compound	symmetry	case	functional	remark	result
cubic perovskite BaRuO3	Pm-3m	at 8 GPa	r2SCAN meta-GGA	-	calculated band gap 0.00 eV
Mo3 Si5 Ti3	Cm	-	PET-OMAD-S (machine-learned potential)	without LO-TO splitting	top optical phonon 584 cm⁻¹